First-principles data

ordered Sb$_2$Te$_{2.5}$S$_{0.5}$ (20$\bar{1}$) (space group Cm)
functional: r2SCAN+rVV10
surface energy: 0.32 J m-2

ScPtSi (scandium platinum silicide) (space group Pnma), (100) slab
functional: DFT-r2SCAN
surface energy: 1.77 J m-2